Simulation summary

Cd4BeSe3Te2 (Imm2) (external pressure of 1 GPa) was studied in HSE, where its lowest optical phonon at the zone centre (negative if imaginary) equals 28.95 cm⁻¹.